At the r²SCAN+rVV10 level, tetragonal (P42/nmc) Hf0.5Zr0.5O2 with Pb on 3.12% of the cation sites and compensating vacancies on 1.56% of the O sites (stress-free, one quasi-random Zr16Hf15PbO63 cell) (remark: this method missed its lab check; the cell is held, and may deform if free; linear only in small fields; functionals disagree widely) shows an average clamped static dielectric constant of 70.0, a smallest principal component of the clamped static dielectric tensor of 19.7, an intermediate principal value of the clamped static dielectric tensor of 82.6 and a largest eigenvalue of the static dielectric tensor at fixed strain of 107.8.
According to DFT-LDA, Hf0.5Zr0.5O2 in the tetragonal P42/nmc phase with 3.12% gallium and 3.12% tantalum substitution on the cation sublattice (zero pressure, one Hf15Zr15GaTaO64 SQS) (remark: the same calculation in r2SCAN+rVV10 missed its lab check) has an average clamped static dielectric constant of 54.6, a smallest principal component of the clamped static dielectric tensor of 19.5, an intermediate principal value of the clamped static dielectric tensor of 63.7 and a largest eigenvalue of the static dielectric tensor at fixed strain of 80.6.
According to HSE06 hybrid DFT, Hf0.5Zr0.5O2 in the tetragonal P42/nmc phase with 3.12% lanthanum and 3.12% tantalum substitution on the cation sublattice (zero pressure, one Hf15Zr15LaTaO64 SQS) (remark: the same calculation in r2SCAN+rVV10 missed its lab check; functionals disagree widely) has an average clamped static dielectric constant of 62.9, a smallest principal component of the clamped static dielectric tensor of 19.3, an intermediate principal value of the clamped static dielectric tensor of 78.3 and a largest eigenvalue of the static dielectric tensor at fixed strain of 91.1.
At the DFT-LDA level, polar o-Hf0.5Zr0.5O2 with 6.25% of the cations replaced by Sr and 3.12% of the O sites left vacant as compensation (zero pressure, one Hf15Zr15Sr2O62 SQS) shows an average clamped static dielectric constant of 23.1, a long-axis (a) static dielectric constant, strain-clamped of 20.5, a static relative permittivity ε_r along the b axis at constant strain of 23.6 and a static relative permittivity ε_r along the polar c-axis at constant strain of 25.1.